Simulation summary

[HISS] an O vacancy near the interface of orthorhombic HfO2(100) on amorphous SiO2, 5.7 Å into the amorphous SiO2 from interface 1, at a site bonded to 2 Si (remark: one site in one model; a metastable level in HSE06; includes a wider rearrangement of the stack; not converged with the cell's size; the same calculation in HSE06 missed its lab check): Et − EV (0/-1, o-HfO2) = 6.40 eV, Et − EV (-1/-2, o-HfO2) = 5.79 eV